First-principles data

C2SiTa3 (P63/mmc); PBEsol; volume per atom: 13 Å³ per atom
NaCl-type zirconium monoboride; PBE; bulk modulus B: 161 GPa
ordered PbHf0.5Ti0.5O3 (Pmm2), +1.6% equibiaxial strain in (001), other strain components zero; PBE; E_strain: 6.102 meV atom⁻¹; ⟨σ_∥⟩ (tension positive): 4.591 GPa
rhombohedral double perovskite Ba2BiO6Ta, under biaxial strain of -2% in the (0001) plane; PET-MAD-S 1.6 (machine-learned potential); E_strain: 8.993 meV atom⁻¹; ⟨σ_∥⟩ (tension positive): -4.524 GPa
RuNi3Si4 (R3); optB88-vdW (remark: doubtful: it includes the strain energy of another functional's geometry); formation energy: -0.4 eV per atom
Li13Sn5 (P-3m1), 9 GPa; r2SCAN; theoretical energy band gap: 0.0 eV
antifluorite magnesium plumbide, 3 GPa; PBEsol; theoretical energy band gap: 0.0 eV
ordered In0.6Al0.4As0.8Sb0.2 (R3m); MACE-MPA-0 (machine-learned potential); formation energy: -0.2 eV per atom